DFT results

formula & symmetry & theory & remark & energy of mixing from Al4CO4 and Al4CS4 in the Cmc21 structure [meV/atom] \\
\hline
Al₈C₂S₅O₃ & P1 & HSE & doubtful: the cell and its end members may not have kept one structure & 80.88 \\